{"compound": "MgCdSn2P2As2", "space_group": "P1", "system": "-1.5% [100] uniaxial strain", "method": "HSE06 hybrid DFT", "calculated electronic band gap [eV]": 1.25}
{"compound": "MgSnAsP", "space_group": "I212121", "system": "on the lattice of MgGeAsP", "method": "WC", "calculated electronic band gap [eV]": 0.97}
{"compound": "BaGaGeF", "space_group": "P4/nmm", "method": "DFT (PBEsol)", "calculated electronic band gap [eV]": 0.00}
{"compound": "C4F12P2", "space_group": "P-1", "system": "P = 1.5 GPa", "method": "rVV10", "calculated electronic band gap [eV]": 3.78}
{"compound": "lithium niobate-type zinc metagermanate", "method": "HSE06 hybrid DFT", "calculated electronic band gap [eV]": 3.63}
{"compound": "CsAcSeTe", "space_group": "R3m", "method": "PBE0", "calculated electronic band gap [eV]": 3.38}
{"compound": "Cs2NaTa3O9", "space_group": "P-3m1", "method": "DD-r2SCANH", "calculated electronic band gap [eV]": 3.80}
{"compound": "Fr2PdH6", "space_group": "Fm-3m", "system": "at 3 GPa", "method": "HSE06 hybrid DFT", "calculated electronic band gap [eV]": 4.18}
{"compound": "B3AlPSb3", "space_group": "R3m", "method": "HSE06 hybrid DFT", "calculated electronic band gap [eV]": 0.00}
{"compound": "AgTi4", "space_group": "I4/mmm", "method": "vdW-DF-cx", "calculated electronic band gap [eV]": 0.00}
{"compound": "ZrPtAg2", "space_group": "Cmcm", "system": "lattice parameters set to ZrPtPd2 values", "method": "HSE06 hybrid DFT", "calculated electronic band gap [eV]": 0.00}
{"compound": "Ga2SSe2", "space_group": "Imm2", "system": "+1% biaxial strain in the (001) plane", "method": "HSE06 hybrid DFT", "calculated electronic band gap [eV]": 2.41}
{"compound": "Sc6Cu4AlIn", "space_group": "I4/mmm", "method": "HISS", "calculated electronic band gap [eV]": 0.00}
{"compound": "CsCl-type RhIn", "space_group": "Pm-3m", "system": "-0.8% biaxial strain in the (110) plane", "method": "HSE06 hybrid DFT", "calculated electronic band gap [eV]": 0.00}
{"compound": "Ti4WCo5", "space_group": "P4/mmm", "method": "PBEsol+DMFT", "calculated electronic band gap [eV]": 0.00}
{"compound": "BaCaZn", "space_group": "I4mm", "method": "HSE06 hybrid DFT", "calculated electronic band gap [eV]": 0.00}